Simulation summary

At the one-shot HSE06 on r2SCAN+rVV10 orbitals and geometries level, a freestanding HfO$_{2}$ membrane with (001) faces and 6 cation layers, derived from the polar oIII polymorph (Pca2_1) (c polar, 52 Å² 1×2 cell, 2 × (OH⁻ on the P+ surface, H⁺ on the P− surface), 1 Ca replacing Hf in the outermost cation layer at P−, 1 oxygen vacancy per cell) (remark: the same calculation in r2SCAN+rVV10 missed its lab check) shows a segregation energy from the film's middle (negative if favorable) of -0.762 eV per Ca.